SnSiGe3O9 (space group C2) by HISS (remark: doubtful: the cell is unstable against strain in DFT) → bulk modulus 118 GPa